Calculated properties

Q: What does PBE+D3(BJ) give for MgO (Fm-3m)?
A: The electron effective mass is 0.35 electron masses.

Q: What does PBE+D3 give for cubic boron nitride (external pressure of 2 GPa)?
A: The electron effective mass is 0.39 electron masses.

Task: estimate the GLLB-SC result for F3 H5 Mg4 (Imm2).
Answer: electron effective mass 0.62 electron masses

Task: estimate the GGA-PBEsol result for wurtzite SiGe (P63mc).
Answer: electron effective mass 0.27 electron masses

Task: estimate the GGA-PBEsol result for Na2Te (Fm-3m) (at 6 GPa).
Answer: electron effective mass 0.21 electron masses

Task: estimate the mBJ result for ZnSiN2 (zinc silicon nitride) (P3m1) (+2% (0001) biaxial strain).
Answer: electron effective mass 0.29 electron masses

Task: estimate the DFT-LDA result for Ca2SeS (P4/mmm).
Answer: electron effective mass 0.37 electron masses

Q: What does GGA-PBEsol give for Li1 S2 Y1 (R-3m) (in the LiYSe2 lattice)?
A: The electron effective mass is 0.54 electron masses.

Task: estimate the GGA-PBEsol result for ceria (CeO2) (Fm-3m) (+0.75% (001) biaxial strain) (remark: doubtful).
Answer: electron effective mass 3.21 electron masses

Q: What does DFT-LDA give for ordered Sc0.5Al0.5N (P-4m2) (+0.75% (100) biaxial strain)?
A: The electron effective mass is 0.62 electron masses.

Q: What does GGA-PBEsol give for N2 Sr2 Zn1 (I4/mmm) ((001) biaxial strain, ε∥ = +2.25%, ε⊥ = 0)?
A: The electron effective mass is 0.31 electron masses.

Task: estimate the GGA-PBEsol result for B1 Ga1 N1 P1 (P3m1) (+1.5% (0001) biaxial strain).
Answer: electron effective mass 0.23 electron masses

Task: estimate the r²SCAN result for Al1 In1 O3 (R3m) (+2.4% (0001) biaxial strain).
Answer: electron effective mass 0.28 electron masses

Q: What does DFT-LDA give for Al1 B2 N2 P1 (I-4m2)?
A: The electron effective mass is 0.33 electron masses.

Q: What does GGA-PBEsol give for rutile tin dioxide (+1.5% (001) biaxial strain)?
A: The electron effective mass is 0.18 electron masses.
As measured, unstrained SnO2 (P42/mnm) has an electron mass of 0.3 m_e (density-of-states).

Q: What does revPBE+D3(BJ) give for zinc-blende ZnS (F-43m) (at 10 GPa)?
A: The electron effective mass is 0.20 electron masses.
Experimentally, ZnS (zincblende, F-43m) at ambient pressure has an electron mass of 0.3 m_e (298 K).

Q: What does TASK give for hexagonal Na3Sb (P63/mmc)?
A: The electron effective mass is 0.20 electron masses.

Q: What does GGA-PBE give for Ag1 P1 S4 Zn1 (I-4) (remark: doubtful)?
A: The electron effective mass is 0.39 electron masses.

Q: What does GGA-PBEsol give for CaSeO4 (I41/a)?
A: The electron effective mass is 0.54 electron masses.

Q: What does PW91 give for rock-salt calcium sulfide (external pressure of 2 GPa)?
A: The electron effective mass is 0.41 electron masses.

Q: What does r²SCAN give for ordered Sc0.5In0.5N (P4/mmm)?
A: The electron effective mass is 0.13 electron masses.

Q: What does DFT-LDA give for B1 strontium oxide (+1.5% (001) biaxial strain)?
A: The electron effective mass is 0.49 electron masses.
When unstrained SrO (Fm-3m) is measured, the electron mass is 0.77 m_e (polaron, Hall mobility).

Task: estimate the GGA-PBEsol result for SrSe (strontium selenide) (Fm-3m) (in the BaSe lattice).
Answer: electron effective mass 0.20 electron masses

Q: What does GGA-PBEsol give for B1 Ga3 P4 (P-43m)?
A: The electron effective mass is 0.28 electron masses.

Task: estimate the PBE+D3(BJ) result for 3C-silicon carbide (under uniaxial strain of +2% in the [110] direction, other dimensions fixed) (remark: doubtful: the result may have an error that comes from the set-up or the analysis).
Answer: electron effective mass 0.29 electron masses
Experimentally, unstrained SiC (zincblende, F-43m) has an electron mass of 0.31 m_e.

Q: What does PBE+D3 give for Cs3Bi (Fm-3m) (remark: doubtful: the gap is so narrow that the bands may be inverted)?
A: The electron effective mass is 0.11 electron masses.

Task: estimate the GGA-PBEsol result for rock-salt calcium selenide ((001) biaxial strain, ε∥ = -3%, ε⊥ = 0) (remark: doubtful).
Answer: electron effective mass 0.35 electron masses

Q: What does DFT-LDA give for H1 I3 K4 (Pm-3m)?
A: The electron effective mass is 0.65 electron masses.

Task: estimate the LAK result for AlN (aluminum nitride).
Answer: electron effective mass 0.32 electron masses

Q: What does GGA-PBEsol give for Al2 Ga1 Sb3 (I-4m2)?
A: The electron effective mass is 0.07 electron masses.

Q: What does PBE+D4+U give for Al1 In1 Mg1 O4 (R3m)?
A: The electron effective mass is 0.31 electron masses.

Task: estimate the DFT-LDA result for Cd1 Pb1 S2 (P-4m2) (in the CdHgS2 lattice).
Answer: electron effective mass 0.43 electron masses